C2H4 adsorbed on the clean Ru(0001) surface, molecular adsorption, coverage 0.99 nm⁻² | rev-vdW-DF2 | shortest bond from adsorbate C to surface Ru: 2.19 Å